Calculated properties

Formula; Space group; Functional; Remark; Result
NbTaTiN3; I4mm; SevenNet-l3i5 (machine-learned potential); -; E_f -1.22 eV atom⁻¹
Al3GaAu2; Pmmm; PET-OMat-S (machine-learned potential); without LO-TO splitting; highest-frequency Γ mode without LO–TO splitting 282 1/cm